{"compound": "TiSi3C4", "space_group": "P-4m2", "method": "DFT-PBEsol", "remark": "doubtful", "total (electronic + ionic) dielectric constant": 14.7}
{"compound": "Ba2CdTeO6", "space_group": "R-3", "system": "+3.6% biaxial strain in the (0001) plane, other dimensions held", "method": "DFT (r2SCAN)", "total (electronic + ionic) dielectric constant": 22.7}
{"compound": "Ca2LaTaO6", "space_group": "R-3", "system": "-0.8% biaxial strain in the (0001) plane", "method": "DFT-PBEsol", "total (electronic + ionic) dielectric constant": 28.7, "experiment": "unstrained Ca(La0.5Ta0.5)O3 (alloy, perovskite, P21/c): static permittivity 23 (ceramic, microwave frequency)"}
{"compound": "Al2CO", "space_group": "I-42d", "method": "DFT-PBEsol", "total (electronic + ionic) dielectric constant": 11.5}
{"compound": "La4Se3SCl4", "space_group": "Pm", "system": "+1.2% biaxial strain in the (001) plane", "method": "DFT-PBEsol", "remark": "doubtful", "total (electronic + ionic) dielectric constant": 20.1}
{"compound": "LuTaN2O", "space_group": "Ima2", "method": "DFT-PBEsol", "total (electronic + ionic) dielectric constant": 110.5}
{"compound": "MoO3", "space_group": "P63", "system": "-1.2% biaxial strain in the (10-10) plane", "method": "DFT-PBEsol", "total (electronic + ionic) dielectric constant": 20.2, "experiment": "unstrained MoO3 (Pnma): static permittivity 35 (298 K)"}
{"compound": "InAlSe3", "space_group": "Cc", "method": "DFT-PBEsol", "remark": "doubtful", "total (electronic + ionic) dielectric constant": 11.3}